crystal  space group  case  functional  remark  result
α-tellurium dioxide  -  Cd(Te), μi = μi(pure element) for every species  HSE06 hybrid DFT  not checked against measurements  midgap formation energy -0.01 eV; preferred defect charge q with the electron chemical potential at mid-gap -2 e; formation energy at the VBM for charge state -2 4.19 eV
gas-phase formation of NbHI4 and SiI(CH3)3 from NbI5 and SiH(CH3)3 via ligand exchange  -  -  ωB97M-V//ωB97X-D3(BJ)  not checked against measurements  enthalpy of the singlet transition state relative to the separated reactants at 298 K 25.8 kJ mol⁻¹
bilayer of GaSe-type Ga2SeTe (Se-Ga-Ga-Te from the bottom) on ZrSe2 sliding from AbC AbbA to AbC BccB stacking  -  registry given bottom first, anions in caps, strained to a shared lattice constant a  r²SCAN+rVV10  not checked against measurements  interlayer binding energy (in AbC AbbA stacking) 16.15 meV/Å²; sliding barrier out of AbC AbbA stacking 24.59 meV per unit cell; area-normalised sliding barrier out of AbC AbbA stacking 1.912 meV/Å^2; per-cell sliding energy barrier out of AbC BccB stacking 7.89 meV per unit cell
bilayer of a-HfO2 on top of a-In2O3  -  O atom (bonded to 1 Al at 1.84 Å, 1 In at 2.11 Å and 1 Hf at 2.14 Å; bonded to the added Al; 1.4 Å into the amorphous In2O3 from the interface) at Al on In's site with added H (charge +1; 3.5 Å into the amorphous In2O3 from the interface) in a stack  HSE06 ΔSCF  atoms' shifts narrowly missed their lab check; one small model of the interface; includes a wider rearrangement of the stack  O 1s chemical shift from the average binding energy in the bulk-like region of the amorphous In2O3 in the absence of the defect 0.49 eV
AlH(CH3) adsorbed on Al/Ni-terminated NiAl(110) precovered with 3.0 Me-amd per nm²  -  1.64 nm² cell, Me-amd: N,N'-dimethylacetamidinate  optB88-vdW//rev-vdW-DF2  the same calculation in rev-vdW-DF2 missed its lab check on clean surfaces  formation energy referenced to solid aluminum and CH4 gas -0.51 eV
Al(CH3)2Cl2_ads + Cu_ads → Al(CH3)Cl2_ads + Cu(CH3)_ads on the η2-CuAl(001) surface (axes b < c < a) terminated by both Al and Cu  -  -  harmonic transition-state theory on optB88-vdW//rev-vdW-DF2  the same calculation in rev-vdW-DF2 missed its lab check on barriers; the saddle is only one stage's, and another may be higher; DFT didn't follow the whole path  log10 of the forward rate coefficient in s⁻¹ per surface site at 200 °C, for unit coverages of the reactants 3.1; log10 of the forward rate coefficient in s⁻¹ per surface site at 300 °C, for unit coverages of the reactants 4.6; log10 of the forward rate coefficient in s⁻¹ per surface site at 400 °C, for unit coverages of the reactants 5.7; base-10 logarithm of the per-site reverse rate constant in s⁻¹ at 300 °C and unit coverages 0.9
polar o-Hf0.5Zr0.5O2 co-doped on the cation sublattice with Al (6.25%) and P (6.25%)  -  zero stress, single Hf14Zr14Al2P2O64 SQS, single domain, axis 1 ∥ long axis, axis 3 ∥ P (fluorite reference)  r2SCAN meta-GGA  not checked against measurements  elastic stiffness constant C44 76 GPa; elastic stiffness constant C55 53 GPa; elastic stiffness constant C66 74 GPa
NH3 on PF3-precovered Ru(0001) (2.9 PF3/nm²)  -  supercell area of 1.02 nm²  rev-vdW-DF2  this method missed its lab check on clean surfaces  adsorption energy E_ads (negative = bound) -1.37 eV; change in adsorption energy relative to the clean surface (positive = weaker binding) -0.18 eV
VN (vanadium nitride)  P-6m2, hexagonal  vacancy-assisted Ag migration, occupying the N lattice site, associated with a missing N atom  optB86b-vdW on r²SCAN geometries  the same calculation in r2SCAN missed its lab check; an upper bound  Q at fixed vacancy concentration 2.29 eV
dried amorphous SiO2, with strained, exposed Si and 1.4 free OH per nm²  -  C atom (bonded to N and 3 C; one of 2 alike) of intact adsorbed SiH2(NHtBu)2, coverage 0.69 per nm²  r²SCAN ΔSCF on r²SCAN+rVV10 geometries  its lab check passed, but had no case like this; one small patch, and a learned potential made the glass; the surface is metastable, as it has a lower form  C 1s core-level binding energy (CLBE, from the surface's pre-adsorption vacuum level, aligned to one measured peak) 292.43 eV
amorphous Ga-Zn oxide (Ga:Zn = 1:2)  -  O atom (bonded to 3 Ga; 3.62 Å from the defect) at an O vacancy (charge +2; the missing O was bonded to 1 Ga and 2 Zn; nearest metals Zn at 2.0 Å, Ga at 2.0 Å, Zn at 2.2 Å, Ga at 3.2 Å and Zn at 3.2 Å)  r2SCAN meta-GGA  not checked against measurements; a learned potential made the glass; includes a lasting rearrangement of the glass; without the cell's charged background, about 0.2 eV higher per unit of positive charge; with the core hole its sign may differ  initial-state contribution to the O 1s binding energy shift from the average over O atoms in the defect-free film 0.79 eV; O 1s BE shift (initial state only, same atom, defective minus pristine) 0.44 eV
(0001) surface of β-Si3N4 bearing 6.0 NH2 and 6.0 NH per square nanometer  -  band of the antisymmetric Si-N stretch of NH2 bonded to two Si (mixed with the bend of NH bonded to two Si; 2 modes per cell) at the reacting site after the step N-MoF5* + N2H4 → N-MoF4(NHNH2)* + HF (earlier: MoF6 binds at N-H and loses F as HF; one surface proton had also moved), 1.5 nm² surface cell  r²SCAN+rVV10  the product may have lower forms; less sure, as it couples to atoms that were held  weight of the assigned motion in the band 39 %
hexagonal La2O3  P-3m1  Zn on La's site, charge +2, spin 3/2, about C3v symmetry, nucleus: O with 1 Zn at 2.00 Å and 3 La at 2.43 to 2.61 Å, 3.13 Å from the atom with the most spin, mean of 3 alike  HSE06 hybrid DFT  a lower, rearranged state exists; the ground state is unsure  ¹⁷O principal hyperfine coupling constant (smallest in magnitude) 1.19 MHz; ¹⁷O principal hyperfine coupling constant (middle by magnitude) -1.71 MHz; largest-magnitude principal value of the ¹⁷O hyperfine tensor -6.33 MHz; core-polarisation term of the isotropic ¹⁷O HFCC 2.88 MHz
SiO2 on the polar planes of GaN  -  Si atom (bonded to 3 O at 1.62 to 1.64 Å and 1 Si at 2.37 Å; 1.4 Å from the defect's centre; 3.5 Å into the amorphous SiO2 from the interface at the Ga face (0001) of GaN) at an O vacancy (charge 0; 2.5 Å into the amorphous SiO2 from the interface at the Ga face (0001) of GaN) in a stack  r²SCAN ΔSCF on HSE06 geometries  atoms' shifts narrowly missed their lab check; one small model of the interface; the frozen core made Si's shifts 12% too large in test molecules  Si 2p core-level shift relative to the same atom in the defect-free structure -0.83 eV
Cu3Al  Pmmn  interstitial C next to a vacancy of Cu, vacancy on the 4e Cu site, with the a axis shorter than b  RPBE  not checked against measurements; a lower pair with a displaced host atom isn't counted  formation energy relative to the most stable C site in the extreme Cu-rich limit, where a native defect has zero formation energy 0.84 eV; formation energy relative to the most stable C site in the extreme Al-rich limit, where a native defect has zero formation energy 0.68 eV; formation energy relative to the most stable C site, at the midpoint of the chemical potential range 0.76 eV
initially bare Si(111), with adatoms and rest atoms (2×2), after adsorbing 5.2 Cl per nm²  -  reaction 1/2 Cl2(g) → Cl(surface), 1.53 nm² cell  rev-vdW-DF2//r²SCAN+rVV10  r2SCAN+rVV10 missed its lab check on metals; a rebuilt layer, which a real surface needn't reach  ΔEr averaged over coverage from 0 to this value -2.54 eV; mean ΔE_rxn from 3.9 nm⁻² up to this coverage -2.48 eV
BeO, layered hexagonal, buckling suppressed by constraint, Mg dopant on 16.7% of cation sites  -  zero pressure, one Be40Mg8O48 SQS  r²SCAN+rVV10  -  effective coordination of Be atoms 3.0; mean bond length around Be 1.581 angstrom; effective coordination of Mg atoms 4.0; mean bond length around Mg 1.913 angstrom; effective coordination of O atoms 2.7; mean bond length around O 1.592 angstrom
beta-gallium oxide  -  S(O)-V(O) complex, at O sites with 3 Ga neighbors (average 1.91 Å) and 4 Ga neighbors (average 2.01 Å), spin moment 0 μB in the +2 charge state and 1 μB in the +1 charge state, with the +1 charge state in a metastable structure  r2SCAN meta-GGA  one charge is never the lowest (negative U); one charge would lose its carrier to a band; such values missed their lab check  E(q = +2, Req of q = +1) − E(q = +2, Req of q = +2) 0.74 eV; Huang–Rhys factor in charge state +2, starting from the geometry of charge state +1 20; effective vibrational quantum ħΩ at charge +2 along the generalized coordinate Q between charge states +2 and +1 28 meV; effective vibrational quantum ħΩ at charge +1 along the generalized coordinate Q between charge states +2 and +1 15 meV
bare m-ZrO2(-111)  -  reaction Ti(NMe2)4 → Ti(NMe2)3* + NMe2* (dissociative adsorption), cell area 1.33 nm²  r²SCAN+rVV10  charges from the smooth valence density  combined Bader charge of the gas-phase-derived atoms at the saddle point 0.03 e; summed Bader charge of the atoms from the gas phase in the adsorbed-product state 0.06 e
abstraction reaction SiCl(CH3)3 + SiCl3 → Si(CH3)3 + SiCl4 in the gas phase  -  -  transition-state theory with Eckart tunneling on ωB97M-V//ωB97X-D3(BJ)  -  high-pressure-limit log₁₀(reaction efficiency per collision) at 100 °C -18.1; high-pressure-limit log₁₀(reaction efficiency per collision) at 200 °C -15.4; high-pressure-limit log₁₀(reaction efficiency per collision) at 300 °C -13.7; high-pressure-limit log₁₀(reaction efficiency per collision) at 400 °C -12.4
a-InZnO (In:Zn = 1:3)  -  Zn atom (bonded to 4 O; 3.19 Å from the defect) (the lower in shift of 2 such) at interstitial H (charge -1; as a hydroxyl; nearest metals Zn at 2.4 Å, Zn at 2.7 Å, Zn at 2.7 Å, In at 2.8 Å and In at 2.9 Å)  r2SCAN meta-GGA  not checked against measurements; a learned potential made the glass; it may ionize in a larger cell; metals trap two of the electrons, and in HSE06 such forms are almost never as stable as charge +1; includes a lasting rearrangement of the glass; without the cell's charged background, about 0.2 eV higher per unit of positive charge; with the core hole its sign may differ  initial-state contribution to the Zn 1s binding energy shift from the average over Zn atoms in the defect-free film -0.27 eV; Zn 1s BE shift (initial state only, same atom, defective minus pristine) -0.07 eV
diamond (carbon)  -  Mg(C)-S(C) complex, charge +1, spin 1/2, about C3v symmetry, nucleus: S with 3 C at 1.75 Å and 1 Mg at 2.16 Å, part of the defect, 2.52 Å from the atom with the most spin  r²SCAN on HSE06 geometries  -  ³³S quadrupolar coupling constant CQ 19.7 MHz; Voronoi spin population of the atom 0.098 electrons
MgF2(110)  -  ligand transfer F* + In(CH3)3 → CH3* + InF(CH3)2, which hands CH3 to a top Mg atom (originally bonded to 5 F), 1.58 nm² supercell  RPBE//r²SCAN+rVV10  r2SCAN+rVV10 missed its lab check on barriers; a higher saddle may lie on the way; no saddle was found; the ligand ends on another atom  highest overall barrier between any state and a later state, with the desorption step counted 1.68 eV
O vacancy with 2 N in place of 2 O beside it near the interface of amorphous HfO2 on amorphous SiO2  -  in the amorphous HfO2, 0.3 Å away from interface 1  TASK  one site in one model; a metastable level in HSE06; involves a charge at which two N have bonded as N2 or its anion; a nearby site is lower; a lower state of another sort isn't counted; includes a wider rearrangement of the stack; its depth differs with its charge; the same calculation in HSE06 missed its lab check  thermodynamic transition level ε(+3/+2) relative to the valence band maximum of amorphous HfO2 0.70 eV
reconstructed OH-terminated amorphous Al2O3 surface with 3.6 HCl/nm² added  -  recoil ejection of AlCl(OH2) from the surface, whole AlCl(OH2) group kicked along the outward surface normal, 3 Al–O bonds to the surface, group's Al atom 1.47 Å below the topmost atom, 1.11 nm² cell, 0 K  r2SCAN meta-GGA  a learned potential made the glass  mean length of its Al-O bonds to the surface before the kick 1.85 angstrom; pre-kick Al-O bond length in the group 2.00 angstrom; pre-kick Al-Cl bond length in the group 2.17 angstrom; mean O–H bond distance within the group prior to the kick 0.99 angstrom; Q_Bader(group) before recoil 1.62 e; atoms-in-molecules (AIM) charge on the kicked Al before the impulse 2.48 e
gas-phase reaction Ta(OH)Br4 + H2O → Ta(OH)2Br3 + HBr  -  -  ωB97X-D3(BJ)  -  entropy of the singlet transition state relative to the separated reactants at 298 K and 1 bar -154.3 J/(mol K); change in zero-point energy on going from the free reactants to the singlet transition state -4.6 kJ mol⁻¹
pristine Co(0001)  -  surface Co atom (bonded to H and 9 Co, and to C of the adsorbate; level with the adsorbate-free surface's top heavy atom; one of 2 alike) beside intact adsorbed MgCp2, coverage = 1.19/nm2  RPBE ΔSCF on r²SCAN+rVV10 geometries  its lab check passed, but had no case like this; partly dissociated, with a bond stretched by over 18%; its calibration, in a metal, may not carry over; at best metastable, as a reacted form is lower; about the mean of a spin-split line  binding energy of the Co 2p3/2 photoemission line (zero at the Fermi level, calibrated using one measured line) 778.13 eV
wurtzite gallium nitride  P6_3mc, hexagonal  As(N)-Mn(Ga) complex, minimum-energy configuration at every charge state  r2SCAN meta-GGA  not checked against measurements  defect relaxation volume for q = 0 16.7 Å3; formation energy sensitivity to equibiaxial tensile strain in the (001) plane for the defect with charge 0, ∂E_form/∂ε -430 meV/%; strain derivative of the defect formation energy under uniaxial tension along [100], charge state 0 -145 meV/%
intergranular diffusion of S along the Σ5 (001) twist grain boundary of fcc Rh  -  -  RPBE  the same calculation in r2SCAN missed its lab check  energy difference between substitutional S and the most stable state of S there 0.00 eV; excess energy of the S_Rh–V_Rh defect complex over the most favorable S state there 0.68 eV; ΔE of the S interstitial or interstitialcy vs. the most stable S configuration there 0.09 eV
initially adsorbate-free Mo(110) slab with N added at an areal density of 3.6 nm⁻²  -  recoil ejection of N from the surface, 7.295 eV N recoil perpendicular to and away from the surface, outermost site, 3 N–Mo surface bonds, cell area 0.84 nm², 0 K, one run  r²SCAN molecular dynamics  -  N kinetic energy perpendicular to the surface at 5.59 fs 5.52 eV; N kinetic energy perpendicular to the surface at 12.78 fs 2.52 eV; N kinetic energy perpendicular to the surface at 24.02 fs 1.01 eV; N kinetic energy perpendicular to the surface at 40.22 fs 0.49 eV; N kinetic energy perpendicular to the surface at 59.87 fs 0.33 eV
ZrN (zirconium nitride)  Fm-3m, cubic  pulled along [111] under a steady isostatic pressure of 4 GPa, otherwise free to deform, stress and strain zeroed after pressurization  r2SCAN meta-GGA  past the first instability in r2SCAN  minimum Zr–N distance at maximum stress among atoms that are neighbors in the unstrained crystal 2.58 angstrom; max. Zr-N interatomic distance at max. stress (zero-strain neighbor list) 2.58 angstrom
pristine CoSi2(111) terminated by a complete Si–Co–Si triple layer  -  Cl atom (bonded to Si of the surface) of reacted WCl6 (split into Cl5W (on Co and Si) and Cl (on Si)), coverage = 0.91/nm2  PBEsol ΔSCF on r²SCAN+rVV10 geometries  its lab check passed, but had no case like this; other products may be lower  binding energy of the Cl 2p3/2 photoemission line (zero at the Fermi level, calibrated using one measured line) 198.34 eV